Simulation summary

* thermal ALD of W on W(110) from WO2Cl2, then O2, doses: 10 Pa for 2 s then 100 Pa for 10 s, with 5 s purges: a mean-field microkinetic model on optB88-vdW//rev-vdW-DF2 (worse than guessing on published processes) (remark: this model missed its lab check; saturation is unsure, as dense layers rebuild the surface; no growth of W, with solid W17O47 favoured; that may be false, as this functional puts deposition too far uphill) net W deposition per ALD cycle at 100 °C 0.00 atoms/nm², net W deposition per ALD cycle at 200 °C 0.00 atoms/nm², net W deposition per ALD cycle at 300 °C 0.00 atoms/nm², net W deposition per ALD cycle at 400 °C 0.00 atoms/nm²